Simulation summary

CdO [F-43m]
functional: LDA
remark: doubtful: it includes the strain energy of another functional's geometry
energy relative to the wurtzite structure: 12.06 meV/atom